First-principles data

amorphous Ga-Zn oxide (Ga:Zn = 2:1), O atom (bonded to 2 Ga and 1 Zn; 3.15 Å from the defect) at an O vacancy (charge 0; the missing O was bonded to 3 Ga; nearest metals Ga at 1.4 Å, Ga at 1.5 Å, Ga at 2.8 Å, Ga at 3.4 Å and Ga at 3.6 Å) by LAK on r²SCAN geometries (remark: such values missed their lab check; a learned potential made the glass; includes a lasting rearrangement of the glass) => C_Q (e²qQ/h) of ¹⁷O 5.75 MHz
amorphous InZnO_x (In/Zn = 2/1), O atom (bonded to 4 In; 3.98 Å from the defect) at interstitial H (charge +1; as a hydroxyl; nearest metals Zn at 2.4 Å, In at 2.6 Å, Zn at 2.8 Å, In at 2.9 Å and In at 2.9 Å) by HSE06 on r²SCAN geometries (remark: such values missed their lab check; a learned potential made the glass) => C_Q (e²qQ/h) of ¹⁷O -2.71 MHz
amorphous In-Ga oxide (In:Ga = 2:1), O atom (neighbours Ga at 1.87 Å (which has 4 O), Ga at 1.92 Å (5 O), In at 2.10 Å (6 O); 2.48 Å from the defect) at an O vacancy (charge +2; the missing O was bonded to 1 In and 2 Ga; nearest metals Ga at 2.1 Å, In at 2.2 Å, Ga at 2.6 Å, Ga at 2.8 Å and In at 3.6 Å) by r2SCAN (remark: such values missed their lab check; a learned potential made the glass; includes a lasting rearrangement of the glass) => C_Q (e²qQ/h) of ¹⁷O 5.26 MHz, electric-field-gradient (EFG) asymmetry η 0.30
amorphous phase of In-Ga-Zn-O with 2:3:1 cation stoichiometry, O atom (bonded to 3 Ga at 1.86 to 2.09 Å), melt-quench model no. 7, without defects by LAK on r²SCAN geometries (remark: such values missed their lab check; a learned potential made the glass) => C_Q (e²qQ/h) of ¹⁷O 3.91 MHz
amorphous InGaO_x (In/Ga = 1/1), O atom (bonded to 2 In and 1 Ga at 1.87 to 2.13 Å), melt-quench model no. 7, without defects by LAK on r²SCAN geometries (remark: such values missed their lab check; a learned potential made the glass) => C_Q (e²qQ/h) of ¹⁷O 4.04 MHz
amorphous Ga2O3, O atom (bonded to 3 Ga at 1.83 to 1.98 Å), defect-free, quenched sample 7 by LAK on r²SCAN geometries (remark: such values missed their lab check; a learned potential made the glass) => C_Q (e²qQ/h) of ¹⁷O 4.60 MHz
amorphous phase of In-Ga-Zn-O with 3:2:1 cation stoichiometry, O atom (neighbours Ga at 2.02 Å (which has 4 O), In at 2.17 Å (6 O), In at 2.23 Å (6 O), In at 2.23 Å (5 O); 2.44 Å from the defect) at an O vacancy holding one H (charge +1; as H on metal; the missing O was bonded to 2 In and 1 Ga; nearest metals Ga at 1.8 Å, In at 2.2 Å, In at 2.3 Å, In at 3.6 Å and Ga at 3.7 Å) by HSE06 on r²SCAN geometries (remark: such values missed their lab check; a learned potential made the glass) => C_Q (e²qQ/h) of ¹⁷O 3.30 MHz, electric-field-gradient (EFG) asymmetry η 0.41
amorphous phase of In-Ga-Zn-O with 1:4:1 cation stoichiometry, O atom (bonded to 1 In and 2 Ga; 2.76 Å from the defect) at an O vacancy (charge 0; the missing O was bonded to 3 Ga; nearest metals Ga at 1.4 Å, Ga at 1.7 Å, Ga at 2.4 Å, Ga at 3.5 Å and In at 3.6 Å) by LAK on r²SCAN geometries (remark: such values missed their lab check; a learned potential made the glass) => C_Q (e²qQ/h) of ¹⁷O 3.24 MHz
amorphous Ga-Zn oxide (Ga:Zn = 1:1), O atom (bonded to 2 Ga and 1 Zn; 2.32 Å from the defect) at an O vacancy holding one H (charge -1; as H on metal; the missing O was bonded to 1 Ga and 3 Zn; nearest metals Zn at 1.7 Å, Ga at 1.7 Å, Zn at 1.8 Å, Zn at 2.1 Å and Zn at 3.7 Å) by r2SCAN (remark: such values missed their lab check; a learned potential made the glass; it may ionize in a larger cell; metals trap two of the electrons) => C_Q (e²qQ/h) of ¹⁷O 5.44 MHz, electric-field-gradient (EFG) asymmetry η 0.17
amorphous In-Ga oxide (In:Ga = 1:2), O atom (bonded to 2 In and 1 Ga; 2.82 Å from the defect) at an O vacancy (charge 0; the missing O was bonded to 1 In and 3 Ga; nearest metals Ga at 1.6 Å, Ga at 1.7 Å, Ga at 2.3 Å, In at 2.7 Å and Ga at 3.2 Å) by LAK on r²SCAN geometries (remark: such values missed their lab check; a learned potential made the glass) => C_Q (e²qQ/h) of ¹⁷O 4.80 MHz
amorphous InZnO_x (In/Zn = 5/1), O atom (bonded to 3 In; 2.69 Å from the defect) at an O vacancy holding two H (charge 0; as two H on metals; the missing O was bonded to 3 In; nearest metals In at 1.8 Å, In at 2.3 Å, In at 2.4 Å, In at 3.1 Å and In at 3.3 Å) by r2SCAN (remark: such values missed their lab check; a learned potential made the glass) => C_Q (e²qQ/h) of ¹⁷O 4.73 MHz, electric-field-gradient (EFG) asymmetry η 0.33
amorphous InGaO_x (In/Ga = 1/5), O atom (bonded to 1 In and 2 Ga; to 2 In and 2 Ga without the defect; 2.25 Å from the defect) at an O vacancy (charge +2; the missing O was bonded to 4 Ga; nearest metals Ga at 2.2 Å, Ga at 2.3 Å, Ga at 3.1 Å, Ga at 3.1 Å and Ga at 3.1 Å) by HSE06 on r²SCAN geometries (remark: such values missed their lab check; a learned potential made the glass; includes a lasting rearrangement of the glass) => C_Q (e²qQ/h) of ¹⁷O 5.70 MHz
amorphous InZnO_x (In/Zn = 1/3), O atom (bonded to 1 In and 3 Zn at 1.91 to 2.13 Å), melt-quench model no. 7, without defects by r²SCAN with semicore states (remark: such values missed their lab check; a learned potential made the glass; the sign means little, as η is near 1) => C_Q (e²qQ/h) of ¹⁷O -1.95 MHz
amorphous phase of In-Ga-Zn-O with 1:1:4 cation stoichiometry, O atom (neighbours Ga at 1.90 Å (which has 4 O), Ga at 1.91 Å (4 O), Zn at 1.95 Å (4 O), Zn at 2.27 Å (4 O); 1.59 Å from the defect) at an O vacancy (charge +2; the missing O was bonded to 1 In, 1 Ga and 2 Zn; nearest metals Zn at 2.1 Å, Zn at 2.3 Å, Ga at 2.3 Å, In at 2.6 Å and Ga at 2.9 Å) by LAK on r²SCAN geometries (remark: such values missed their lab check; a learned potential made the glass) => C_Q (e²qQ/h) of ¹⁷O -2.40 MHz, electric-field-gradient (EFG) asymmetry η 0.81
amorphous GaZnO_x (Ga/Zn = 1/2), O atom (of a hydroxyl; neighbours Zn at 2.01 Å (which has 4 O), Zn at 2.04 Å (4 O), Zn at 2.05 Å (4 O); H at 0.969 Å; 0.97 Å from the defect) at interstitial H (charge +1; as a hydroxyl; nearest metals Zn at 2.4 Å, Zn at 2.5 Å, Zn at 2.6 Å, Zn at 3.2 Å and Zn at 3.2 Å) by HSE06 on r²SCAN geometries (remark: such values missed their lab check; a learned potential made the glass) => C_Q (e²qQ/h) of ¹⁷O -6.28 MHz, electric-field-gradient (EFG) asymmetry η 0.47
amorphous In-Ga-Zn oxide (In:Ga:Zn = 1:3:2), O atom (bonded to 1 In and 2 Ga; 3.94 Å from the defect) at interstitial H (charge +1; as a hydroxyl; nearest metals Ga at 2.5 Å, Ga at 2.5 Å, Ga at 3.3 Å, Zn at 3.4 Å and Ga at 3.5 Å) by LAK on r²SCAN geometries (remark: such values missed their lab check; a learned potential made the glass) => C_Q (e²qQ/h) of ¹⁷O 3.94 MHz
amorphous In-Ga-Zn oxide (In:Ga:Zn = 1:3:6), O atom (bonded to 2 Ga and 1 Zn; 3.76 Å from the defect) at interstitial H (charge -1; as a hydroxyl; nearest metals Zn at 2.4 Å, Ga at 2.4 Å, Zn at 2.5 Å, Zn at 2.6 Å and Ga at 2.6 Å) by r2SCAN (remark: such values missed their lab check; a learned potential made the glass; metals trap two of the electrons, and in HSE06 such forms are almost never as stable as charge +1; includes a lasting rearrangement of the glass) => C_Q (e²qQ/h) of ¹⁷O 6.04 MHz, electric-field-gradient (EFG) asymmetry η 0.21
amorphous In-Ga-Zn oxide (In:Ga:Zn = 1:2:1), O atom (bonded to 1 In, 2 Ga and 1 Zn at 1.88 to 2.18 Å), defect-free, quenched sample 8 by LAK on r²SCAN geometries (remark: such values missed their lab check; a learned potential made the glass) => C_Q (e²qQ/h) of ¹⁷O 3.49 MHz
amorphous InGaO_x (In/Ga = 3/1), O atom (bonded to 4 In at 2.14 to 2.27 Å), melt-quench model no. 6, without defects by r²SCAN with semicore states (remark: such values missed their lab check; a learned potential made the glass) => C_Q (e²qQ/h) of ¹⁷O -1.96 MHz
amorphous phase of In-Ga-Zn-O with 2:1:3 cation stoichiometry, O atom (bonded to 2 In, 1 Ga and 1 Zn; 2.85 Å from the defect) at an O vacancy with two H 3.6 and 3.9 Å away (charge +2; as one H on metal and a hydroxyl; the missing O was bonded to 1 In and 3 Zn; the metals nearest to the vacant site are Zn at 1.7 Å, Zn at 2.2 Å, Zn at 2.2 Å, In at 2.5 Å and Zn at 3.0 Å) by r2SCAN (remark: such values missed their lab check; a learned potential made the glass) => C_Q (e²qQ/h) of ¹⁷O 1.38 MHz, electric-field-gradient (EFG) asymmetry η 0.86
amorphous InZnO_x (In/Zn = 1/2), O atom (bonded to 1 In and 2 Zn; 3.77 Å from the defect) at interstitial H (charge +1; as a hydroxyl; nearest metals Zn at 2.4 Å, Zn at 2.5 Å, In at 2.7 Å, In at 2.7 Å and Zn at 3.0 Å) by LAK on r²SCAN geometries (remark: such values missed their lab check; a learned potential made the glass) => C_Q (e²qQ/h) of ¹⁷O 4.85 MHz
amorphous phase of In-Ga-Zn-O with 3:1:2 cation stoichiometry, O atom (bonded to 1 In and 2 Zn; 3.41 Å from the defect) at interstitial H (charge -1; as H on metal; nearest metals In at 1.9 Å, In at 2.0 Å, Zn at 2.3 Å, Zn at 2.8 Å and In at 3.2 Å) by r2SCAN (remark: such values missed their lab check; a learned potential made the glass; usually not the lowest form at this charge) => C_Q (e²qQ/h) of ¹⁷O 3.25 MHz, electric-field-gradient (EFG) asymmetry η 0.55
amorphous InZnO_x (In/Zn = 1/1), O atom (bonded to 3 In and 1 Zn; 2.44 Å from the defect) at an O vacancy with one H 2.3 Å away (charge -1; as H on metal; the missing O was bonded to 1 In and 3 Zn; the metals nearest to the vacant site are In at 1.5 Å, Zn at 1.7 Å, Zn at 1.9 Å, Zn at 2.4 Å and Zn at 3.4 Å) by LAK on r²SCAN geometries (remark: such values missed their lab check; a learned potential made the glass; it may ionize in a larger cell; metals trap two of the electrons, and in HSE06 such forms are almost never as stable as charge +1; the sign means little, as η is near 1) => C_Q (e²qQ/h) of ¹⁷O -0.88 MHz
amorphous phase of In-Ga-Zn-O with 5:1:6 cation stoichiometry, O atom (bonded to 1 In and 2 Zn; to 1 In and 3 Zn without the defect; 2.59 Å from the defect) at an O vacancy holding two H (charge 0; as one H on metal and a hydroxyl; the missing O was bonded to 2 In and 1 Ga; nearest metals Ga at 1.9 Å, In at 2.3 Å, In at 2.5 Å, Zn at 3.2 Å and Zn at 3.8 Å) by LAK on r²SCAN geometries (remark: such values missed their lab check; a learned potential made the glass; it may ionize in a larger cell; the sign means little, as η is near 1) => C_Q (e²qQ/h) of ¹⁷O -3.72 MHz
amorphous GaZnO_x (Ga/Zn = 1/5), O atom (bonded to 4 Zn at 1.81 to 2.41 Å), melt-quench model no. 7, without defects by r²SCAN with semicore states (remark: such values missed their lab check; a learned potential made the glass) => C_Q (e²qQ/h) of ¹⁷O 3.65 MHz
amorphous Ga-Zn oxide (Ga:Zn = 5:1), O atom (bonded to 3 Ga; 3.15 Å from the defect) at interstitial H (charge +1; as a hydroxyl; nearest metals Ga at 2.3 Å, Ga at 2.4 Å, Ga at 2.7 Å, Ga at 2.9 Å and Ga at 3.0 Å) by r2SCAN (remark: such values missed their lab check; a learned potential made the glass) => C_Q (e²qQ/h) of ¹⁷O 5.09 MHz, electric-field-gradient (EFG) asymmetry η 0.59
amorphous In2O3, O atom (bonded to 4 In; 3.51 Å from the defect) at interstitial H (charge -1; as H on metal; nearest metals In at 2.1 Å, In at 2.2 Å, In at 2.4 Å, In at 2.5 Å and In at 3.2 Å) by HSE06 on r²SCAN geometries (remark: such values missed their lab check; a learned potential made the glass; usually not the lowest form at this charge; includes a lasting rearrangement of the glass) => C_Q (e²qQ/h) of ¹⁷O -1.90 MHz
amorphous phase of In-Ga-Zn-O with 4:1:1 cation stoichiometry, O atom (bonded to 3 Ga; to 1 In and 3 Ga without the defect; 2.68 Å from the defect) at interstitial H (charge -1; as a hydroxyl; nearest metals In at 2.6 Å, In at 2.7 Å, In at 2.7 Å, In at 2.7 Å and In at 2.7 Å) by HSE06 on r²SCAN geometries (remark: such values missed their lab check; a learned potential made the glass; the structure isn't a minimum in HSE06; it may ionize in a larger cell; metals trap two of the electrons, and in HSE06 such forms are almost never as stable as charge +1) => C_Q (e²qQ/h) of ¹⁷O 4.41 MHz
amorphous In-Ga-Zn oxide (In:Ga:Zn = 10:1:1), O atom (bonded to 3 In; 3.01 Å from the defect) at interstitial H (charge -1; as a hydroxyl; nearest metals In at 2.7 Å, In at 2.8 Å, In at 2.8 Å, In at 3.0 Å and In at 3.0 Å) by r2SCAN (remark: such values missed their lab check; a learned potential made the glass; metals trap two of the electrons, and in HSE06 such forms are almost never as stable as charge +1; includes a lasting rearrangement of the glass) => C_Q (e²qQ/h) of ¹⁷O 4.82 MHz, electric-field-gradient (EFG) asymmetry η 0.08